Simulation summary

formula & system & theory & remark & molecular layer thickness, taken as the vertical distance from the uncoated surface's top atom to the layer's top atom, H not counted [Å] \\
\hline
clean Cu(111) & ordered monolayer of the phosphonic acid C8H19O3P (R-PO(OH)2 → RPO3H* + ½ H2, R = octyl), 3.64 molecules per nm², 1 per cell & rev-vdW-DF2 & this kind of calculation missed its lab check & 9.5 \\